DFT results

formula & symmetry & system & experiment & method & remark & result \\
\hline
AlH3 & Fd-3m & neutral H vacancy, 64-atom cell, Al-rich & - & r²SCAN+D3(BJ) & doubtful: it includes the strain energy of another functional's geometry & formation energy 1.37 eV \\
Mg2CdO3 & I4/mmm & (110) surface, 4.4 Å film & - & PBE0@PBE & - & electron affinity 2.58 eV \\
rhombohedral Cd1 Ge2 O6 Zn1 & R3 & neutral Va_Ge (site 2 of 2), 40-atom supercell & - & WC & - & net spin moment of the cell 4 μB; largest spin moment on one atom 0.490 μB \\
LaTe3 & - & Sb substituting for Te (4-fold site) in a sheet, 1 in 24 & - & GGA-PBEsol & doubtful: a label or description may not fit the structure that was computed & substitution energy 0.28 eV \\
rhombohedral Cr2 Ge1 Si1 Te6 & R3 & atomically thin sheet, 3L & - & PBE+D3(BJ) & - & magnetic moment 0.60 μB per atom \\
2H-germanium carbide & - & (10-10) surface, slab thickness 16.9 Å, H-passivated & - & r2SCAN meta-GGA & - & ionization energy 4.42 eV \\
orthorhombic Co1 Ni2 Si6 & Immm & (001) surface, thickness t = 11.4 Å & - & GGA-PBE & - & calculated band gap 0.00 eV \\
indium(III) antimonide-I & - & (110) surface, thickness t = 4.7 Å & electron affinity 4.59 eV (single crystal, (110) face, photoelectric threshold minus gap) & HSEsol & - & electron affinity 3.64 eV \\